r²SCAN run on melt-quenched amorphous Co57B32P11 (remark: a learned potential made the glass) finished: density = 7.416 g/cm^3, mean coordination number = 11.1, average bond distance = 2.307 Å, energy of formation = -0.104 eV atom⁻¹
r2SCAN+rVV10 run on melt-quenched amorphous 52Nb2O5-30Bi2O3-18La2O3 (mol%) (remark: a learned potential made the glass) finished: density = 6.182 g/cm^3, E = 70.4 GPa, average number of nearest neighbors per cation = 6.07, average bond distance = 2.200 Å, energy of formation = -2.68 eV atom⁻¹
r²SCAN run on amorphous Zr61Si31Cu8 (remark: a learned potential made the glass) finished: density = 5.965 g/cm^3, mean coordination number = 11.9, average bond distance = 3.030 Å, energy of formation = -0.511 eV atom⁻¹
r2SCAN+rVV10 run on melt-quenched amorphous Al0.56Mg0.29Sr0.15O0.64N0.427 (remark: a learned potential made the glass) finished: density = 3.301 g/cm^3, E = 138 GPa, average number of nearest neighbors per cation = 4.52, average bond distance = 2.078 Å, energy of formation = -2.31 eV atom⁻¹
r2SCAN+rVV10 run on melt-quenched amorphous Ge10Si5S85 (remark: a learned potential made the glass) finished: density = 2.174 g/cm^3, E = 11.0 GPa, mean coordination number = 2.30, average bond distance = 2.136 Å, energy of formation = -0.131 eV atom⁻¹
r2SCAN+rVV10 run on amorphous Si63Al37 oxynitride with 29% N (remark: a learned potential made the glass) finished: density = 2.785 g/cm^3, E = 136 GPa, average number of nearest neighbors per cation = 4.11, average bond distance = 1.731 Å, energy of formation = -2.42 eV atom⁻¹
r2SCAN+rVV10 run on melt-quenched amorphous 86.4HfO2-13.6Al2O3 (mol%) (remark: a learned potential made the glass) finished: density = 8.272 g/cm^3, E = 149 GPa, average number of nearest neighbors per cation = 6.01, average bond distance = 2.055 Å, energy of formation = -3.61 eV atom⁻¹
r²SCAN run on a-Co64Fe20Nb10B6 (remark: a learned potential made the glass) finished: density = 8.468 g/cm^3, mean coordination number = 12.5, average bond distance = 2.544 Å, energy of formation = 0.0662 eV atom⁻¹
r2SCAN+rVV10 run on melt-quenched amorphous 37In2O3·52.1ZnO·11SnO2 (remark: a learned potential made the glass) finished: density = 6.505 g/cm^3, E = 105 GPa, average number of nearest neighbors per cation = 5.11, average bond distance = 2.098 Å, energy of formation = -1.71 eV atom⁻¹
r2SCAN+rVV10 run on melt-quenched amorphous Ge50Te50 (remark: a learned potential made the glass) finished: density = 5.531 g/cm^3, E = 29.5 GPa, mean coordination number = 3.02, energy of formation = 0.0656 eV atom⁻¹
r2SCAN+rVV10 run on melt-quenched amorphous Zr0.67Lu0.33O0.734N0.734 (remark: a learned potential made the glass) finished: density = 6.729 g/cm^3, E = 127 GPa, average number of nearest neighbors per cation = 5.65, average bond distance = 2.185 Å, energy of formation = -2.63 eV atom⁻¹
r2SCAN+rVV10 run on amorphous Ti60Zr25Al15 oxide (remark: a learned potential made the glass) finished: density = 4.311 g/cm^3, E = 133 GPa, average number of nearest neighbors per cation = 5.77, average bond distance = 1.983 Å, energy of formation = -3.38 eV atom⁻¹
r2SCAN+rVV10 run on melt-quenched amorphous Al0.43Si0.38Zr0.1B0.09O1.353N0.258 (remark: a learned potential made the glass) finished: density = 3.043 g/cm^3, E = 116 GPa, average number of nearest neighbors per cation = 4.32, average bond distance = 1.778 Å, energy of formation = -2.73 eV atom⁻¹
r2SCAN+rVV10 run on amorphous Al43Si34B23 oxide (remark: a learned potential made the glass) finished: density = 2.423 g/cm^3, E = 74.1 GPa, average number of nearest neighbors per cation = 3.96, average bond distance = 1.656 Å, energy of formation = -2.93 eV atom⁻¹
r2SCAN+rVV10 run on amorphous Sn39Zn39Ga22 oxide (remark: a learned potential made the glass) finished: density = 6.064 g/cm^3, E = 118 GPa, average number of nearest neighbors per cation = 5.03, average bond distance = 2.010 Å, energy of formation = -1.75 eV atom⁻¹
r2SCAN+rVV10 run on melt-quenched amorphous Hf0.71Al0.29O1.067N0.525 (remark: a learned potential made the glass) finished: density = 8.414 g/cm^3, E = 165 GPa, average number of nearest neighbors per cation = 5.60, average bond distance = 2.063 Å, energy of formation = -2.88 eV atom⁻¹
r2SCAN+rVV10 run on amorphous Ge51Ta49 oxide (remark: a learned potential made the glass) finished: density = 5.777 g/cm^3, E = 76.8 GPa, average number of nearest neighbors per cation = 4.89, average bond distance = 1.865 Å, energy of formation = -2.39 eV atom⁻¹
r2SCAN+rVV10 run on melt-quenched amorphous Ge40Ga29Te31 (remark: a learned potential made the glass) finished: density = 5.386 g/cm^3, E = 55.0 GPa, mean coordination number = 3.63, average bond distance = 2.580 Å, energy of formation = -0.0503 eV atom⁻¹
r2SCAN+rVV10 run on melt-quenched amorphous Si0.93Zr0.07O1.455N0.364 (remark: a learned potential made the glass) finished: density = 2.600 g/cm^3, E = 98.9 GPa, average number of nearest neighbors per cation = 4.08, average bond distance = 1.691 Å, energy of formation = -2.55 eV atom⁻¹
r²SCAN run on a-Co55Fe24P21 (remark: a learned potential made the glass) finished: density = 7.787 g/cm^3, mean coordination number = 12.1, average bond distance = 2.500 Å, energy of formation = -0.133 eV atom⁻¹
r2SCAN+rVV10 run on melt-quenched amorphous Ge15Te85 (remark: a learned potential made the glass) finished: density = 5.548 g/cm^3, E = 19.2 GPa, energy of formation = 0.0931 eV atom⁻¹
r2SCAN+rVV10 run on melt-quenched amorphous 81SiO2-9.5B2O3-9.5P2O5 (mol%) (remark: a learned potential made the glass) finished: density = 2.247 g/cm^3, E = 60.4 GPa, average number of nearest neighbors per cation = 3.88, average bond distance = 1.576 Å, energy of formation = -2.78 eV atom⁻¹
r2SCAN+rVV10 run on melt-quenched amorphous Si0.57B0.3Ca0.13O0.655N0.71 (remark: a learned potential made the glass) finished: density = 2.603 g/cm^3, E = 116 GPa, average number of nearest neighbors per cation = 3.96, average bond distance = 1.800 Å, energy of formation = -1.89 eV atom⁻¹
r2SCAN+rVV10 run on melt-quenched amorphous 72.8ZnO-18.5GeO2-8.7Ga2O3 (mol%) (remark: a learned potential made the glass) finished: density = 5.305 g/cm^3, E = 91.1 GPa, average number of nearest neighbors per cation = 4.31, average bond distance = 1.935 Å, energy of formation = -1.70 eV atom⁻¹